Crystal & Space group & Case & Method & Remark & Surface energy per unit area [J/m2] \\
\hline
(101) Pd$_2$Nb$_3$ surface & No. 139 & 11.0 Å thick film & HSE06 & doubtful: it includes the strain energy of another functional's geometry & 2.41 \\
(100) InZn$_2$AgSr surface & No. 44 & 4.3 Å thick film & PBEsol & - & 0.82 \\
TiNb2Mo3 & Amm2 & (010) surface, 9.1 Å film & HISS+SOC & doubtful: it includes the strain energy of another functional's geometry & 2.77 \\
(11-20) Al$_2$ZnBa surface & No. 166 & 4.3 Å thick film & r²SCAN & - & 0.69 \\
hexagonal K3Bi & P63/mmc & (0001) surface, 5.4 Å film & MS1 & doubtful: it includes the strain energy of another functional's geometry & 0.18 \\
(110) InIrY$_2$ surface & No. 123 & 9.7 Å thick film & BEEF-vdW & doubtful: it includes the strain energy of another functional's geometry & 1.03 \\
(101) Cu$_2$La$_2$CaO$_6$ surface & No. 139 & 3.7 Å thick film & HSE06 & doubtful: it includes the strain energy of another functional's geometry & 0.86 \\
(001) Au$_2$Ba$_8$P surface & No. 12 & 14.8 Å thick film & r²SCAN & - & 0.34 \\
(110) ordered SrMg$_{0.5}$Zn$_{0.5}$ surface & No. 225 & 8.4 Å thick film & r²SCAN & - & 0.54 \\
(001) Ga$_2$CoZr surface & No. 63 & 9.5 Å thick film & r²SCAN & - & 1.97 \\
(100) Al$_5$NP$_3$As surface & No. 44 & 3.8 Å thick film & PBEsol & - & 0.78 \\
(110) Ru$_3$V$_2$Zr surface & No. 123 & 8.4 Å thick film & LDA & doubtful: it includes the strain energy of another functional's geometry & 3.01 \\